{"compound": "BP", "space_group": "No. 216", "system": "four-layer hexagonal inclusion on (111), both interfaces combined", "method": "HSE06 on r²SCAN geometries", "remark": "not checked against measurements", "fault energy [mJ/m²]": 179}